DFT results

Calculations on an interstitial Mg atom in hexagonal boron nitride with r2SCAN+rVV10 yield a dNN(Mg–B) at q = +1 of 2.22 Å.